Simulation summary

compound; case; functional; remark; Sn 3d5/2 BE (vs. E_vac of the adsorbate-free surface, one-point calibration to experiment) [eV]
a-SiO₂ (4.1 OH/nm²); "Sn atom (in Cl2Sn; bonded to 2 Cl, and to 2 O of the surface) of the adsorbed product of the step O-H* + O-SnCl3* → (O)2SnCl2* + HCl (earlier: SnCl4 binds at O-H and loses Cl as HCl), 0.69 nm⁻² coverage"; r2SCAN ΔSCF on r2SCAN+rVV10 geometries; "its lab check passed, but had no case like this; one small patch, and a learned potential made the glass; the surface is metastable, as it has a lower form; its calibration, in a metal, may not carry over; the product may have lower forms"; 494.07
amino-functionalized (001) facet of monoclinic-phase HfO₂, carrying 3.8 NH₂ bridges and 3.8 OH bridges per nm²; "Sn atom (in C8H25N4Sn; bonded to 4 N, and to N of the surface) of reacted Sn(NMe2)4 (turned into C8H25N4Sn (with H from the slab, on Hf and N)), 0.95 nm⁻² coverage"; r2SCAN ΔSCF on r2SCAN+rVV10 geometries; "its lab check passed, but had no case like this; the surface is metastable, as it has a lower form; its calibration, in a metal, may not carry over; other products may be lower"; 490.65